Compound & Case & Functional & Remark & Infrared intensity per cell for polarization perpendicular to the surface [km/mol] \\
\hline
a-SiO2 (4.1 OH/nm²) & band of the scissor of CH2 bonded to C and N (mixed with the antisymmetric deformation of CH3 bonded to C; the higher in wavenumber of 2 such; one mode per cell) at the reacting site before the step O-H* + (O)2Hf(NEtMe)2* → (O)3Hf(NEtMe)* + HNEtMe (earlier: Hf(NEtMe)4 binds at O-H and loses NEtMe as HNEtMe, then the grafted group loses NEtMe as HNEtMe to another O-H), 1.5 nm² cell & GGA-PBEsol & not checked against measurements; one small patch, and a learned potential made the glass & 1.5 \\